Simulation summary

polar orthorhombic (Pca21) ZrO2 with Ge on 6.25% of the cation sites, (001) film at -2% biaxial strain, one quasi-random Zr30Ge2O64 cell
functional: r²SCAN+rVV10
effective coordination number around Ge: 5.7
average length of bonds to Ge: 1.919 Å
effective coordination number around Zr: 6.6
average length of bonds to Zr: 2.126 Å
effective coordination number around O: 3.3
average length of bonds to O: 2.106 Å